| Compound | Symmetry | Case | Method | Remark | ΔE_sub [eV] |
|---|---|---|---|---|---|
| MoWSe2Te2 | No. 156 | Cr_W center, 1-in-4 replacement | SevenNet-l3i5 (machine-learned potential) | doubtful: it includes the strain energy of another functional's geometry | 0.39 |
| rh-In2O3 | - | Zr_In center, 1-in-12 replacement | DFT (PBEsol) | - | -4.29 |